Simulation summary

Cr7 Ge1 (space group Pm-3) by r2SCAN meta-GGA → mean density of states in a window of roughly ±0.2 eV centred on EF 0.759 states/eV per atom
Br6 K2 Ta1 (space group Fm-3m) by MACE-MPA-0 (machine-learned potential) → isotropic shear modulus μ (Hill approximation) 3.75 GPa, Young's modulus E in the Hill approximation 9.92 GPa, stiffness matrix element C11 11.79 GPa, stiffness matrix element C12 8.19 GPa, stiffness matrix element C44 6.10 GPa, Poisson's ratio (Voigt–Reuss–Hill average) 0.324
Ge1 Nb2 Sn3 (space group Fdd2) by PET-MAD-S 1.6 (machine-learned potential) → isotropic shear modulus μ (Hill approximation) 26.59 GPa, Young's modulus E in the Hill approximation 73.55 GPa, Poisson's ratio (Voigt–Reuss–Hill average) 0.383, longitudinal acoustic velocity (polycrystalline average) 4.195 km/s, polycrystalline transverse sound velocity 1.826 km/s, Debye temperature derived from elastic moduli 221.4 K
Ga2 Mn1 (space group P4/mmm) by r2SCAN meta-GGA → net magnetization 0.70 Bohr magnetons per atom